Computed values

At the DFT (PBEsol) level, W₂NbTaC₃ [R3m, no. 160] shows a C33 of 516.1 GPa, a C44 of 134.0 GPa, a Hill-averaged Poisson ratio of 0.289, a polycrystalline longitudinal sound velocity of 6.130 km/s, a transverse wave speed c_T in a polycrystalline solid of 3.339 km/s and a Debye temperature from elastic constants of 489.6 K. According to DFT (PBEsol), CdNb₂C [P6₃/mmc, no. 194] has a C33 of 256.6 GPa, a C44 of 87.86 GPa, a Hill-averaged Poisson ratio of 0.261, a polycrystalline longitudinal sound velocity of 5.860 km/s, a transverse wave speed c_T in a polycrystalline solid of 3.333 km/s and a Debye temperature from elastic constants of 443.2 K. According to DFT (PBEsol), PdIrY₂C [P4/mmm, no. 123] has a C33 of 483.1 GPa, a C44 of 33.07 GPa, a polarization-averaged intraband plasma energy of 4.768 eV, an unscreened plasma energy in the basal plane of 3.689 eV, a ħω_p,c of 6.401 eV and an orientation-averaged ρλ product of 14.21 10⁻¹⁶ Ω m². According to DFT (PBEsol), BiTeO [I4/mmm, no. 139] has a C33 of 100.1 GPa, a C44 of 3.89 GPa and a Hill-averaged Poisson ratio of 0.402. According to PBEsol0, Ba4N2FCl [R-3m] has a C33 of 80.94 GPa, a C44 of 24.16 GPa, a Hill-averaged Poisson ratio of 0.300, a polycrystalline longitudinal sound velocity of 3.923 km/s, a transverse wave speed c_T in a polycrystalline solid of 2.096 km/s and a Debye temperature from elastic constants of 240.5 K. At the DFT (PBEsol) level, In₅N₄P [R3m, no. 160] shows a C33 of 204.5 GPa, a C44 of 32.56 GPa, a Hill-averaged Poisson ratio of 0.344, a calculated Vickers hardness (empirical relation) of 5.925 GPa, a polycrystalline longitudinal sound velocity of 5.079 km/s and a transverse wave speed c_T in a polycrystalline solid of 2.477 km/s. At the HSE06 hybrid DFT level, AlMo₂ [I4/mcm, no. 140] shows a C33 of 367.3 GPa, a C44 of 108.1 GPa, a Hill-averaged Poisson ratio of 0.296, a polycrystalline longitudinal sound velocity of 6.657 km/s, a transverse wave speed c_T in a polycrystalline solid of 3.584 km/s and a Debye temperature from elastic constants of 482.0 K. At the HSE06 hybrid DFT level, Sc2SbBi [P63/mmc] shows a C33 of 114.1 GPa, a C44 of 56.32 GPa, a Hill-averaged Poisson ratio of 0.251, a polycrystalline longitudinal sound velocity of 4.294 km/s, a transverse wave speed c_T in a polycrystalline solid of 2.477 km/s and a Debye temperature from elastic constants of 275.2 K. At the vdW-DF2 level, ZnK₄Sb₂ [R3̄m, no. 166] shows a C33 of 31.59 GPa, a C44 of 1.98 GPa, a Hill-averaged Poisson ratio of 0.321, a polycrystalline longitudinal sound velocity of 2.782 km/s, a transverse wave speed c_T in a polycrystalline solid of 1.429 km/s and a Debye temperature from elastic constants of 133.8 K. According to DFT (PBEsol), Al₃CdLa₃Ge₂ [P6̄2m, no. 189] has a C33 of 127.9 GPa, a C44 of 59.33 GPa, a Hill-averaged Poisson ratio of 0.304, a polycrystalline longitudinal sound velocity of 4.359 km/s, a transverse wave speed c_T in a polycrystalline solid of 2.312 km/s and a Debye temperature from elastic constants of 270.4 K. According to DFT (PBEsol), AlCdPt₂ [P4/mmm, no. 123] has a C33 of 227.1 GPa, a C44 of 60.10 GPa, a polarization-averaged intraband plasma energy of 6.666 eV, an unscreened plasma energy in the basal plane of 6.004 eV, a ħω_p,c of 7.822 eV and an orientation-averaged ρλ product of 12.61 10⁻¹⁶ Ω m². According to rVV10, GeTiS2Se2 [P3m1] has a C33 of 37.40 GPa, a C44 of 7.08 GPa and a Hill-averaged Poisson ratio of 0.301. At the DFT (PBEsol) level, MgAs₂O₆ [P3̄1m, no. 162] shows a C33 of 182.5 GPa, a C44 of 56.51 GPa, a Hill-averaged Poisson ratio of 0.257, a polycrystalline longitudinal sound velocity of 7.114 km/s, a transverse wave speed c_T in a polycrystalline solid of 4.071 km/s and a Debye temperature from elastic constants of 623.8 K. According to DFT (PBEsol), Mo₃Nb₂ [R3̄m, no. 166] has a C33 of 325.0 GPa, a C44 of 114.4 GPa, a Hill-averaged Poisson ratio of 0.327, a polycrystalline longitudinal sound velocity of 6.119 km/s, a transverse wave speed c_T in a polycrystalline solid of 3.104 km/s and a Debye temperature from elastic constants of 410.1 K. Measurements on Nb0.4Mo0.6 (alloy, bcc, Im-3m) find a Debye temperature of 429 K (calorimetric). At the rVV10 level, Pt₃WS₈ [P3̄m1, no. 164] shows a C33 of 36.85 GPa, a C44 of 21.01 GPa and a Hill-averaged Poisson ratio of 0.242. At the DFT (PBEsol) level, ordered Zr₀.₅Hf₁.₅Ta [P4/mmm, no. 123] shows a C33 of 127.4 GPa, a C44 of 50.55 GPa, a polarization-averaged intraband plasma energy of 5.811 eV, an unscreened plasma energy in the basal plane of 6.478 eV, a ħω_p,c of 4.171 eV and an orientation-averaged ρλ product of 5.966 10⁻¹⁶ Ω m². At the rVV10 level, ZrTiPtSe6 [P3m1] shows a C33 of 42.78 GPa, a C44 of 14.41 GPa and a Hill-averaged Poisson ratio of 0.254. At the DFT (PBEsol) level, GePdNi₂Si₂ [P4mm, no. 99] shows a C33 of 291.9 GPa, a C44 of 18.13 GPa, a polarization-averaged intraband plasma energy of 5.187 eV, an unscreened plasma energy in the basal plane of 5.392 eV, a ħω_p,c of 4.750 eV and an orientation-averaged ρλ product of 10.33 10⁻¹⁶ Ω m². At the DFT (PBEsol) level, W2MoGeC4 [P3m1] shows a C33 of 432.5 GPa, a C44 of 37.16 GPa, a Hill-averaged Poisson ratio of 0.386, a polycrystalline longitudinal sound velocity of 5.575 km/s, a transverse wave speed c_T in a polycrystalline solid of 2.399 km/s and a Debye temperature from elastic constants of 348.6 K. According to rev-vdW-DF2, Li2HgSiSe4 [I-42m] has a C33 of 42.26 GPa, a C44 of 16.78 GPa, a Hill-averaged Poisson ratio of 0.322, a polycrystalline longitudinal sound velocity of 3.430 km/s, a transverse wave speed c_T in a polycrystalline solid of 1.759 km/s and a Debye temperature from elastic constants of 202.4 K. According to optB88-vdW, Ba2HFI2 [P-4m2] has a C33 of 39.55 GPa, a C44 of 20.96 GPa, a Hill-averaged Poisson ratio of 0.277, a polycrystalline longitudinal sound velocity of 3.323 km/s, a transverse wave speed c_T in a polycrystalline solid of 1.847 km/s and a Debye temperature from elastic constants of 199.6 K. At the r2SCAN meta-GGA level, Ta₂SrO₆ [P3̄1m, no. 162] shows a C33 of 100.1 GPa, a C44 of 39.50 GPa, a Hill-averaged Poisson ratio of 0.305, a polycrystalline longitudinal sound velocity of 4.923 km/s, a transverse wave speed c_T in a polycrystalline solid of 2.610 km/s and a Debye temperature from elastic constants of 356.2 K. At the DFT (PBEsol) level, ZnCdGeSe₄ [I4̄, no. 82] shows a C33 of 45.25 GPa, a C44 of 19.90 GPa, a Hill-averaged Poisson ratio of 0.294, a polycrystalline longitudinal sound velocity of 3.421 km/s, a transverse wave speed c_T in a polycrystalline solid of 1.849 km/s and a Debye temperature from elastic constants of 210.9 K. According to rVV10, SnTiTe₄ [P3m1, no. 156] has a C33 of 33.37 GPa, a C44 of 3.11 GPa and a Hill-averaged Poisson ratio of 0.386. At the DFT (PBEsol) level, Sc₄CdC₂S [P6̄m2, no. 187] shows a C33 of 165.6 GPa, a C44 of 16.53 GPa, a Hill-averaged Poisson ratio of 0.314, a polycrystalline longitudinal sound velocity of 5.793 km/s, a transverse wave speed c_T in a polycrystalline solid of 3.015 km/s and a Debye temperature from elastic constants of 393.9 K. At the HSE06 hybrid DFT level, PdBaSiGe₂ [I4mm, no. 107] shows a C33 of 128.1 GPa, a C44 of 50.29 GPa, a Hill-averaged Poisson ratio of 0.283, a polycrystalline longitudinal sound velocity of 4.510 km/s, a transverse wave speed c_T in a polycrystalline solid of 2.482 km/s and a Debye temperature from elastic constants of 299.0 K. According to DFT (PBEsol), GaCuHf₄ [I422, no. 97] has a C33 of 166.7 GPa, a C44 of 39.44 GPa, a Hill-averaged Poisson ratio of 0.350, a polycrystalline longitudinal sound velocity of 3.807 km/s, a transverse wave speed c_T in a polycrystalline solid of 1.829 km/s and a Debye temperature from elastic constants of 231.7 K. At the DFT (PBEsol) level, ZnIr₃W₂ [P4/mmm, no. 123] shows a C33 of 411.6 GPa, a C44 of 186.3 GPa, a polarization-averaged intraband plasma energy of 6.470 eV, an unscreened plasma energy in the basal plane of 6.952 eV, a ħω_p,c of 5.377 eV and an orientation-averaged ρλ product of 8.741 10⁻¹⁶ Ω m². According to DFT (PBEsol), ZnSc₂C [P6₃/mmc, no. 194] has a C33 of 108.8 GPa, a C44 of 11.14 GPa, a Hill-averaged Poisson ratio of 0.352, a polycrystalline longitudinal sound velocity of 5.209 km/s, a transverse wave speed c_T in a polycrystalline solid of 2.492 km/s and a Debye temperature from elastic constants of 326.0 K. At the HSE06 hybrid DFT level, GaHf₂O [P6₃/mmc, no. 194] shows a C33 of 239.5 GPa, a C44 of 95.40 GPa, a Hill-averaged Poisson ratio of 0.267, a polycrystalline longitudinal sound velocity of 4.820 km/s, a transverse wave speed c_T in a polycrystalline solid of 2.719 km/s and a Debye temperature from elastic constants of 362.8 K. At the DFT (PBEsol) level, PdIrGe [P63mc] shows a C33 of 164.7 GPa, a C44 of 63.67 GPa, a polarization-averaged intraband plasma energy of 5.468 eV, an unscreened plasma energy in the basal plane of 6.056 eV, a ħω_p,c of 4.042 eV and an orientation-averaged ρλ product of 12.46 10⁻¹⁶ Ω m². According to HSE06 hybrid DFT, WTaSiC₃ [P3m1, no. 156] has a C33 of 458.7 GPa, a C44 of 61.39 GPa, a Hill-averaged Poisson ratio of 0.317, a polycrystalline longitudinal sound velocity of 6.220 km/s, a transverse wave speed c_T in a polycrystalline solid of 3.220 km/s and a Debye temperature from elastic constants of 465.1 K.